Relaxed structures from a DFT study of the reaction SiH(CH3)3* → Si(CH3)3* + H* on Mo(110) precovered with 10.7 O per nm²

They can include metastable forms and reference structures, such as a clean host or a free molecule. Learned potentials proposed many of the starting structures, and made any amorphous part.

A slab (Mo64O12), relaxed in rev-vdW-DF2 with the first 32 atoms held:
76
Lattice="10.9074 0 0 -3.6358 10.2836 0 0 0 25" pbc="T T F"
Mo 0 0 6
Mo 2.727 0 6
Mo 5.454 0 6
Mo 8.181 0 6
Mo -0.909 2.571 6
Mo 1.818 2.571 6
Mo 4.545 2.571 6
Mo 7.272 2.571 6
Mo -1.818 5.142 6
Mo 0.909 5.142 6
Mo 3.636 5.142 6
Mo 6.363 5.142 6
Mo -2.727 7.713 6
Mo 0 7.713 6
Mo 2.727 7.713 6
Mo 5.454 7.713 6
Mo 0.909 1.285 8.226
Mo 3.636 1.285 8.226
Mo 6.363 1.285 8.226
Mo 9.089 1.285 8.226
Mo 0 3.856 8.226
Mo 2.727 3.856 8.226
Mo 5.454 3.856 8.226
Mo 8.181 3.856 8.226
Mo -0.909 6.427 8.226
Mo 1.818 6.427 8.226
Mo 4.545 6.427 8.226
Mo 7.272 6.427 8.226
Mo -1.818 8.998 8.226
Mo 0.909 8.998 8.226
Mo 3.636 8.998 8.226
Mo 6.363 8.998 8.226
Mo 2.7 0.007 10.441
Mo -0.882 2.527 10.441
Mo 4.515 10.259 10.425
Mo 7.255 10.273 10.416
Mo 5.427 0.021 10.508
Mo 1.839 2.55 10.467
Mo 4.579 2.56 10.485
Mo 7.298 2.551 10.52
Mo -1.728 5.122 10.453
Mo 0.977 5.123 10.483
Mo 3.691 5.141 10.469
Mo 6.442 5.157 10.462
Mo -2.709 7.719 10.482
Mo 0.017 7.72 10.513
Mo 2.728 7.713 10.46
Mo 5.472 7.697 10.475
Mo 8.952 0.978 12.629
Mo 0.636 1.199 12.667
Mo 3.353 1.217 12.689
Mo 8.505 3.767 12.66
Mo 0.302 3.905 12.723
Mo 3.078 3.9 12.691
Mo 5.793 3.972 12.678
Mo 7.48 6.324 12.735
Mo -0.799 6.366 12.687
Mo 1.977 6.409 12.732
Mo 4.665 6.413 12.732
Mo 3.548 8.928 12.684
Mo 6.293 8.909 12.656
Mo -1.929 8.967 12.675
Mo 0.79 8.99 12.706
Mo 6.027 1.359 12.926
O 9.964 2.545 13.636
O 1.839 2.522 13.67
O 4.555 2.531 13.703
O 7.439 0.345 13.829
O 7.096 2.979 13.837
O -0.598 8.014 13.849
O 0.529 5.49 13.921
O 3.292 5.476 13.937
O 6.06 5.532 13.935
O 7.651 8 13.867
O 2.113 8.104 13.912
O 4.935 8.079 13.892
